First-principles data

* non-crystalline HfO2 with 6.7 surface OH groups per square nanometer, reaction O-[C4H12NSi]* + MoCl5 → O-MoCl4* + [C4H12NSi]Cl at a full inhibitor layer of bis(dimethylamino)dimethylsilane (bound by SiMe2(NMe2)2 + H* → SiC4H12N* + C2H7N; 1.7 per nm²), less one molecule per cell,, 1.19 nm² surface unit cell: optB88-vdW//r²SCAN+rVV10 (remark: not checked against measurements; its electronic state is in doubt; one patch of a glass that a learned potential made) surface reaction barrier starting from the adsorbed state 0.83 eV
* TiN(111) with θ(O) = 1 at the next N sites and θ(H) = 1/3 on top of the O, reaction O-H* + Hf(MeCp)2Me(OMe) → O-Hf(MeCp)2Me* + MeOH (Hf(MeCp)2Me(OMe) = methoxo(methyl)bis(methylcyclopentadienyl)hafnium), 1.62 nm² surface unit cell: r²SCAN+rVV10 (remark: this method missed its lab check on barriers; the saddle may be that of another motion) surface reaction barrier starting from the adsorbed state 1.96 eV, transition-state energy relative to the separated reactants 0.65 eV